r2SCAN+rVV10 predicts that In2Se4Si in I222 has a ΔEf of -0.53 eV per atom.